DFT results

At the r²SCAN+rVV10 level, Rb$_3$TlO$_3$ in #12 shows a formation enthalpy of -1.25 eV per atom.